Calculated properties

diamond-cubic germanium (space group Fd$\bar{3}$m) was studied in DFT (PBE), where its density of states within about 0.4 eV of the Fermi level equals 0.043 states/eV per atom. PbLa$_3$Te$_4$ (space group Pm$\bar{3}$m) was studied in DFT (PBEsol), where its density of states within about 0.4 eV of the Fermi level equals 0.606 states/eV per atom, its shear modulus (Hill average) equals 21.93 GPa, its Young's modulus (Hill average) equals 58.19 GPa, its highest zone-centre vibration of the computed cell equals 148.8 cm⁻¹, its Poisson's ratio (Hill average) equals 0.327 and its longitudinal speed of sound in a polycrystal equals 3.463 km/s.